Calculated properties

* Cd2HgZn3S6 (space group P3m1): HSE06 calculated maximum gap around the Fermi energy 1.886 eV, calculated HOMO-LUMO energy gap ΔEHL 1.886 eV
* Mg2Cd2STe3 (space group C2), As substituting for Te (site 2 of 2), 1 in 12: GW (G₀W₀@r2SCAN) calculated maximum gap around the Fermi energy 1.251 eV, calculated HOMO-LUMO energy gap ΔEHL 0.807 eV
* MgCu2SiS2TeSe (space group Cm): HSE06 V/N 21.7 Å3/atom
* RhPt2Zn, (100) film, about 8 Å thick ({110} on the underlying tetragonal axes), with Ni for the outermost Pt: PBEsol calculated E_gap 0.00 eV
* Ti2ZnN (10-10) surface (space group P6_3/mmc), 5.2 Å thick film: r2SCAN vacuum work function 3.81 eV
* cubic KTaO3, point defect Cr(Ta), 25% Cr doping: PBEsol+SOC net μ_spin per cell 0.997 Bohr magnetons, highest spin magnetic moment among all atomic sites 0.899 Bohr magnetons, largest absolute orbital contribution to an atom's magnetic moment 0.098 Bohr magnetons
* rhombohedral Mn5Al8, point defect Zn(Mn) (next to 6 Al and 6 Mn), 1-in-10 replacement: PBEsol (remark: doubtful) substitution energy 0.95 eV
* ZrAuCu4 (space group F-43m), neutral point defect V(Au), periodic cell with 24 atoms: LDA density of states N(E) averaged over approximately EF ± 0.4 eV 0.482 states/eV per atom
* Zr2Pd9Zn (space group P4/mmm), point defect Ta(Zr), 1-in-4 replacement: mBEEF (remark: doubtful: it includes the strain energy of another functional's geometry) substitution energy 1.30 eV
* CSi7 (space group P-4m2), neutral point defect V(C), periodic cell with 32 atoms: r2SCAN density of states N(E) averaged over approximately EF ± 0.4 eV 0.075 states/eV per atom
* TiCoP (010) surface (space group Pnma), 7.0 Å thick film: PBEsol γ_surf 3.01 J/m²
* GaAl4PAs4 (space group Cm): PET-OMAD-S (machine-learned potential) incompressibility 69 GPa